Formula & Space group & System & Method & Remark & Result \\
\hline
Zr2SeTe3 & Pm & sheet, 1 layer & r2SCAN+D3(BJ) & - & DOS near E_F (about ±0.2 eV) 0.180 states/eV per atom \\
Ba2AgSi & - & (11-20) thin film, roughly 9 angstroms thick, using the ordered phase's crystallographic axes, outermost silver atoms replaced by zinc & r²SCAN & - & DOS near E_F (about ±0.2 eV) 0.829 states/eV per atom \\
MgLa2Zn (110) & Fm-3m & t_film = 8.0 Å & HSE & - & DOS near E_F (about ±0.2 eV) 0.635 states/eV per atom \\
RuRh8 & - & (100) film, about 8 Å thick ({110} on the underlying cubic axes), with Au for the outermost Rh & HSEsol & doubtful & DOS near E_F (about ±0.2 eV) 0.942 states/eV per atom \\
Au3GeSb (010) & P-1 & t_film = 12.4 Å & GGA-PBEsol & - & DOS near E_F (about ±0.2 eV) 0.398 states/eV per atom \\
Ti5AlPb2 (101) & I4/mcm & t_film = 11.6 Å & LDA & - & DOS near E_F (about ±0.2 eV) 1.351 states/eV per atom \\
LaFe2Si (11-20) & R-3m & t_film = 6.1 Å & GGA-PBEsol & - & DOS near E_F (about ±0.2 eV) 0.946 states/eV per atom; electron spin polarization in an energy window around E_F -20.01 %; largest local magnetic moment (spin contribution) 1.741 μB \\
RhNi (100) & I41/amd & t_film = 9.0 Å & r²SCAN & doubtful: a missing or small moment may come from starting with too little spin, or none & DOS near E_F (about ±0.2 eV) 1.778 states/eV per atom \\
Ba3Al2GeSi & - & (100) thin film, roughly 11 angstroms thick, using the ordered phase's crystallographic axes, outermost aluminum atoms replaced by cadmium & vdW-DF2 & - & DOS near E_F (about ±0.2 eV) 0.580 states/eV per atom \\
CoAl5 & P-3m1 & - & GGA-PBEsol & - & DOS near E_F (about ±0.2 eV) 0.456 states/eV per atom; electron spin polarization in an energy window around E_F -16.28 %; Hill shear modulus 48.60 GPa; polycrystalline Young's modulus (Hill) 125.6 GPa; second-order elastic constant C11 168.4 GPa; second-order elastic constant C12 67.03 GPa \\
Y2Ni2Sn (010) & Immm & t_film = 5.6 Å & v2-sregTM & - & DOS near E_F (about ±0.2 eV) 0.730 states/eV per atom \\
Hf3Zr2CN4 (110) & I4mm & t_film = 9.1 Å & HSE & - & DOS near E_F (about ±0.2 eV) 0.228 states/eV per atom \\
ScZr2Ni2 & P4/mbm & (100) surface, 14.5 Å film & HSE12s & - & DOS near E_F (about ±0.2 eV) 0.707 states/eV per atom \\
PtNi2Si3 (11-20) & R3m & t_film = 7.4 Å & HSE12 & - & DOS near E_F (about ±0.2 eV) 0.219 states/eV per atom \\
Zr2NbAg & - & (110) film, about 7 Å thick, with Cd for the outermost Ag & GGA-PBEsol & - & DOS near E_F (about ±0.2 eV) 1.250 states/eV per atom \\
Ni4AgAl5 & P4/mmm & (110) surface, 8.1 Å film & LDA & - & DOS near E_F (about ±0.2 eV) 0.458 states/eV per atom \\
CaMgAuIn & C2/m & (110) surface, 4.1 Å film & r²SCAN & doubtful & DOS near E_F (about ±0.2 eV) 0.711 states/eV per atom \\
Ta3Mo & C2/m & (100) surface, 13.8 Å film & r2SCAN+SOC & - & DOS near E_F (about ±0.2 eV) 1.090 states/eV per atom \\
ZrCoNiSn (110) & F-43m & t_film = 4.4 Å & HSE & - & DOS near E_F (about ±0.2 eV) 0.856 states/eV per atom \\
Ir3Si & - & (101) thin film, around 11 angstroms thick, outermost iridium swapped out for ruthenium & r²SCAN & - & DOS near E_F (about ±0.2 eV) 0.733 states/eV per atom \\
Ti5MoC6 (010) & C2/m & t_film = 9.1 Å & WC & - & DOS near E_F (about ±0.2 eV) 0.448 states/eV per atom \\
AuAg4In & - & (100) film, about 13 Å thick (on the ordered crystal's own axes) & r²SCAN & - & DOS near E_F (about ±0.2 eV) 0.269 states/eV per atom \\
Sc5Ni4Zn (110) & P4/mmm & t_film = 4.5 Å & HSE & - & DOS near E_F (about ±0.2 eV) 0.607 states/eV per atom \\
Fe2Si & P-3m1 & - & GGA-PBEsol & - & DOS near E_F (about ±0.2 eV) 0.572 states/eV per atom; electron spin polarization in an energy window around E_F 54.58 %; largest local magnetic moment (spin contribution) 2.552 μB \\
Mn5ZnGa2 & I4/mmm & (100) surface, 9.4 Å film & GGA-PBEsol & doubtful & DOS near E_F (about ±0.2 eV) 0.833 states/eV per atom; electron spin polarization in an energy window around E_F -21.62 %; largest local magnetic moment (spin contribution) 3.032 μB \\
MnPtGe (11-20) & P-6m2 & t_film = 10.6 Å & HSE & - & DOS near E_F (about ±0.2 eV) 0.300 states/eV per atom; electron spin polarization in an energy window around E_F -22.36 %; largest local magnetic moment (spin contribution) 4.312 μB \\
Ba2Ca3Ag2 (001) & C2/m & t_film = 8.8 Å & mBEEF & - & DOS near E_F (about ±0.2 eV) 0.839 states/eV per atom \\
Y2N (11-20) & R-3m & t_film = 8.7 Å & r²SCAN & - & DOS near E_F (about ±0.2 eV) 0.920 states/eV per atom \\
RhSn2 & I4/mcm & (101) surface, 4.2 Å film & r²SCAN & - & DOS near E_F (about ±0.2 eV) 0.616 states/eV per atom \\
HfZrC & P3m1 & - & HISS & - & DOS near E_F (about ±0.2 eV) 0.482 states/eV per atom; mean Fermi velocity ⟨v_F⟩ 4.211 10⁵ m/s \\
TiWN (110) & I41md & t_film = 8.9 Å & rev-vdW-DF2 & - & DOS near E_F (about ±0.2 eV) 0.773 states/eV per atom \\
RhTeS2 (11-20) & R-3m & t_film = 10.6 Å & GGA-PBEsol & - & DOS near E_F (about ±0.2 eV) 0.433 states/eV per atom \\